Computed values

| crystal | system | functional | remark | oxygen-17 quadrupolar coupling C_Q [MHz] |
|---|---|---|---|---|
| a-InGaZnO4 at a low density of 5.24 g/cm³ | O atom (bonded to 2 In and 2 Zn at 1.89 to 2.19 Å), melt-quench model no. 8, without defects | HSE06 on r2SCAN geometries | such values missed their lab check; a learned potential made the glass; the sign means little, as η is near 1 | -1.59 |